First-principles data

AlN (space group P6₃mc, #186), wurtzite-type, uniaxial tensile stress ∥ [21̄1̄0] added to a fixed isotropic tension of 2 GPa, cell otherwise relaxed, stress and strain taken from the prestressed state by RPBE => tensile Cauchy stress σ at a strain of 1% 3.01 GPa, tensile Cauchy stress σ at a strain of 2.5% 7.29 GPa, tensile Cauchy stress σ at a strain of 5% 13.7 GPa, tensile Cauchy stress σ at a strain of 7.5% 19.3 GPa, tensile Cauchy stress σ at a strain of 10% 24.2 GPa, tensile Cauchy stress σ at a strain of 12.5% 28.2 GPa
WC (space group P-6m2), randomly placed H atoms on C sites, 11.8 per 100 lattice sites, or 24% of the C sites, atoms at rest, averaged over directions by LDA + Kubo-Greenwood on PBEsol geometries (remark: not checked against measurements; not fully relaxed) => residual resistivity ρ_0 155 micro-ohm cm, specific residual resistivity of the defects ρ_0/c 13 μΩ cm per % of sites
amorphous ternary oxide containing indium and gallium in a mole ratio of 1 to 1, O atom (bonded to 1 In and 2 Ga; to 2 In and 1 Ga without the defect; 1.98 Å from the defect) at an O vacancy holding one H (charge +1; as H on metal; the missing O was bonded to 1 In and 2 Ga; nearest metals Ga at 1.8 Å, Ga at 2.2 Å, In at 2.5 Å, Ga at 2.8 Å and In at 3.6 Å) by r²SCAN (remark: not checked against measurements; a learned potential made the glass; without the cell's charged background, about 0.2 eV higher per unit of positive charge; with the core hole its sign may differ) => O 1s BE shift (initial state only) vs. mean O BE of the defect-free film -0.18 eV, initial-state ΔBE(O 1s) vs. the same atom without the defect 0.26 eV
V₂N (space group P3̄1m, #162), H bound to the N vacancy, lowest-energy N site, H coordinated to 6 V by PBEsol on rescaled r2SCAN geometries (remark: not checked against measurements) => binding energy of interstitial hydrogen to the vacancy excluding ZPE (positive for attraction) 0.59 eV, trapping energy of interstitial hydrogen at the vacancy (positive if trapping is favourable, including r2SCAN zero-point energy) 0.58 eV
β-Si3N4(0001) with 6.0 OH and 6.0 NH per nm², HfCl4 adsorbed on a full inhibitor layer of (dimethylamino)trimethylsilane (bound by SiMe3(NMe2) + H* → SiC3H9* + C2H7N; 2.0 per nm²), 1.50 nm² cell, gas at 10 Pa by transition-state theory on rev-vdW-DF2//r2SCAN+rVV10 (remark: not checked against measurements; the slab has a lower form; with estimated vibrations) => log10 of the equilibrium fractional coverage by the intact molecule at 250 °C, ignoring reactions -11.1
P21/c ZrO₂ co-doped with 12.5% La on the cation sublattice and 6.25% F on the anion sublattice, fully relaxed, single Zr₂₈La₄O₆₀F₄ SQS by r2SCAN+rVV10 => beta angle of the monoclinic unit cell 98.6 deg, cell volume per cation 36.77 Å³
Te substitutional at the S site of freestanding single-layer 1T-SnS₂ by r2SCAN+rVV10 (remark: one charge is never the lowest in HSE06 (negative U); such values missed their lab check) => (2+/1+) CTL above the VBM -0.08 eV, (2+/1+) CTL below the CBM 2.04 eV, defect level ε(+2/+1) with respect to the vacuum level -7.20 eV, (1+/0) CTL above the VBM 0.01 eV, (1+/0) CTL below the CBM 1.94 eV, defect level ε(+1/0) with respect to the vacuum level -7.10 eV
elementary step CH₂NC(CH₃)NCH* → CHNC(CH₃)NCH* + H* at the Al/Co-terminated (110) surface of CoAl by rev-vdW-DF2 => d_TS(C-H), breaking bond 1.61 Å, ν‡ (magnitude of the imaginary frequency, fixed slab) 714 cm-1, Bader charge on the adsorbate in the transition state (net) -1.72 e, ΔZPE‡ (forward) -0.15 eV